First-principles data

The (21-34) face of MgHfN2 (R-3m) (outermost layer MgHfN2, subsurface MgHfN2, from the bulk band edges) was studied in HSE06, where its electron affinity χ equals 2.58 eV.